DFT results

hybrid DFT (HSE06) gives MgO6Ti2V in R3, #146 a sizes of the largest moments within atomic spheres (V) of 2.04 μB. DFT (r2SCAN) predicts that AuLaSnSr in F-43m, #216 has an absorption of a small sphere in water (400 to 700 nm) of 21 μm²/μm³ and an absorption of a small sphere in water (700 to 1350 nm) of 5.9 μm²/μm³. DFT (r2SCAN) gives La2CuZn3Ge4 in P-4m2 an elastic constant (C11) of 130 GPa, an elastic constant (C12) of 61.6 GPa, an elastic constant (C13) of 58.8 GPa, an elastic constant (C33) of 146 GPa, an elastic constant (C44) of 55.4 GPa and an elastic constant (C66) of 37.2 GPa. DFT (r2SCAN) predicts that GaIn5Mg6 in C2/m, #12 has an electrons per atom (filled shells, In 5s) of 1.5, a band centre from the Fermi level (filled shells, In 5s) of -5.15 eV, an electrons per atom (filled shells, In 5p) of 2.6, a band centre from the Fermi level (filled shells, In 5p) of -2.91 eV, an electrons per atom (filled shells, Ga 4s) of 1.6 and a band centre from the Fermi level (filled shells, Ga 4s) of -5.58 eV.